Computed values

Q: What does PBEsol give for GaAuSTe (space group I212121, #24) (fixed AgGaSTe cell) (remark: without LO-TO splitting)?
A: The highest-frequency Γ mode without LO–TO splitting is 297 cm⁻¹.

Q: What does PBEsol give for Al2GaLa2Ge (space group P-6m2, #187) (remark: without LO-TO splitting)?
A: The highest-frequency Γ mode without LO–TO splitting is 348 cm⁻¹.

Q: What does r2SCAN give for AgNi2Pt3 (space group P4/mmm, #123) (remark: doubtful; without LO-TO splitting)?
A: The highest-frequency Γ mode without LO–TO splitting is 242 cm⁻¹.

Q: What does r2SCAN give for Al2InNAs2 (space group I-4m2, #119) (+2% (001) biaxial strain) (remark: without LO-TO splitting)?
A: The highest-frequency Γ mode without LO–TO splitting is 446 cm⁻¹.